DFT (r2SCAN) predicts that RuCoLa2Ge2 [No. 115] has a logarithmic volume derivative of the magnetic moment of 16.9 and a bulk modulus under hydrostatic loading of 60.8 GPa.
DFT (r2SCAN) predicts that RhCoTiHf [No. 216] has a mean net atomic charge of Hf from Bader analysis of 1.52 e, a mean net atomic charge of Ti from Bader analysis of 1.38 e, a mean net atomic charge of Co from Bader analysis of -0.95 e and a mean net atomic charge of Rh from Bader analysis of -1.95 e.
DFT (r2SCAN) gives Ta9W [P21/m] a computed band gap including spin-orbit coupling of 0.00 eV.
r2SCAN+rVV10 predicts that C12H12N2O2S [No. 2] has a ΔEf of -0.19 eV/atom.
r2SCAN+U gives UHg2TlCl6 [No. 225] a V/N of 37.1 A^3/atom.
r2SCAN+rVV10 gives BOF (boron oxyfluoride) [No. 8] an absolute value of eQV_zz/h at the oxygen nucleus of 5.70 MHz, a highest-frequency O NQR line of 1.63 MHz, a zz component of the F electric-field-gradient tensor in its principal axis system of 14.2 ×10²¹ V/m² and an electric field gradient asymmetry η at the fluorine nucleus of 0.82.
r2SCAN+U gives Sn3Co3Li4Sb2O16 [No. 8] a Co spin moment magnitude (with SOC) of 2.56 Bohr magnetons.
DFT (r2SCAN) predicts that Y4AlBi [F-43m] has a DOS(EF) (with SOC) of 0.63 per eV per atom.
hybrid DFT (HSE06) gives Nb2CuLaO7Cl [No. 123] a highest Cu on-site moment magnitude within atom-centered spheres of 0.72 Bohr magnetons.
DFT (r2SCAN) gives Au6Cu [No. 166] a nearest-neighbour bond length d(Cu–Au) of 2.73 Å and a nearest-neighbour spacing d(Au–Au) of 2.74 Å.
DFT (r2SCAN) predicts that AlPt2La [No. 62] has a reflectivity (450 nm) of 52 %, a reflectivity (550 nm) of 54 %, a reflectivity (633 nm) of 56 % and a reflectivity (650 nm) of 55 %.
DFT (r2SCAN) predicts that LiCmF4 [No. 88] has a V/N of 13.0 A^3/atom.
DFT (r2SCAN) predicts that Co2IrPt3 [Cmmm] has a Drude plasma frequency of 4.60 eV, an rms Fermi velocity ⟨v_F²⟩^(1/2) of 3.76 ×10⁵ m/s, an electrical resistivity times electron MFP of 10.2 ×10⁻¹⁶ Ω m², an ωp,min of 4.12 eV, a max. plasma freq. of 5.13 eV and a product of bulk resistivity and mean free path (ρ0λ) along the optimal axis of 8.59 ×10⁻¹⁶ Ω m².
DFT (r2SCAN) predicts that Co4ZnSe8 [No. 216] has an interband contribution to ε2 at 0.5 eV of 26, an interband contribution to ε2 at 0.75 eV of 30, an interband contribution to ε2 at 1 eV of 10, an interband contribution to ε2 at 1.25 eV of 15, an interband contribution to ε2 at 1.5 eV of 16 and an interband contribution to ε2 at 2 eV of 14.
DFT (r2SCAN) predicts that Ga3CaSr [No. 63] has an elastic stiffness constant C44 of 34.0 GPa, an elastic stiffness constant C55 of 31.4 GPa and an elastic stiffness constant C66 of 29.3 GPa.
DFT (r2SCAN) predicts that In4Mg3Ba2 [No. 64] has a Ba 5d partial density of states at the Fermi level per eV per Ba atom of 0.75, an In 5s partial density of states at the Fermi level per eV per In atom of 0.072 and an In 5p partial density of states at the Fermi level per eV per In atom of 0.57.